Relaxed structures from a DFT study of gaseous SeH(OSiMe3); name: hydrido(trimethylsiloxo)selenium

They can include metastable forms and fragments. An ion may have rearranged or come apart. Learned potentials proposed many of the starting structures.

The neutral form of SeH(OSiMe3) (3 C, 10 H, 1 O, 1 Se and 1 Si atoms, singlet), relaxed in ωB97X-D3(BJ):
16
pbc="F F F"
Se 2.761 -1.038 0.287
H 3.367 0.252 -0.089
C 0.341 1.631 0.263
Si -0.053 -0.145 -0.151
C -1.29 -0.254 -1.538
C -0.661 -1.044 1.366
O 1.318 -0.901 -0.758
H 0.751 2.161 -0.611
H -0.572 2.16 0.582
H 1.072 1.701 1.084
H -1.491 -1.303 -1.803
H -2.244 0.214 -1.246
H -0.919 0.26 -2.439
H 0.083 -1.01 2.177
H -1.589 -0.582 1.738
H -0.875 -2.101 1.139

The cation of SeH(OSiMe3) (3 C, 10 H, 1 O, 1 Se and 1 Si atoms, charge +1, doublet), relaxed in ωB97X-D3(BJ):
16
pbc="F F F"
Se 1.581 -1.744 -1.661
H 2.879 -2.344 -1.269
C 0.693 1.761 0.463
Si -0.08 0.119 0.15
C -1.113 0.032 -1.386
C -0.813 -0.717 1.618
O 1.349 -0.919 -0.214
H 1.205 2.154 -0.429
H -0.092 2.482 0.744
H 1.415 1.712 1.293
H -1.471 -0.987 -1.608
H -2.012 0.651 -1.23
H -0.602 0.441 -2.273
H -0.094 -0.769 2.45
H -1.685 -0.138 1.965
H -1.159 -1.735 1.384

The anion of SeH(OSiMe3) (3 C, 10 H, 1 O, 1 Se and 1 Si atoms, charge -1, doublet), relaxed in ωB97X-D3(BJ):
16
pbc="F F F"
Se 3.037 -0.916 0.84
H 3.644 0.051 -0.074
C 0.293 1.616 0.204
Si 0.048 -0.206 -0.26
C -1.387 -0.215 -1.509
C -0.643 -1.046 1.293
O 1.332 -0.916 -0.899
H 0.624 2.194 -0.677
H -0.639 2.07 0.584
H 1.071 1.705 0.979
H -1.65 -1.251 -1.785
H -2.289 0.274 -1.101
H -1.096 0.313 -2.433
H 0.093 -1.002 2.112
H -1.576 -0.563 1.635
H -0.86 -2.109 1.088
